## tetragonal Na$_{3}$PS$_{4}$
an optimally tuned hybrid (PBE-based) results
calculated smallest vertical gap minus fundamental gap at the optimally tuned hybrid level: 0.00 eV
short-range HFX fraction α$_{SR}$ (tuned): 34.8 %
⟨r²⟩ − ⟨r⟩² of the Wannier function used for tuning: 3.20 Å²

## VSiO$_{3}$ (#15), neutral Si monovacancy
r²SCAN+U results
vacancy-induced change in total magnetic moment: 0.95 Bohr magnetons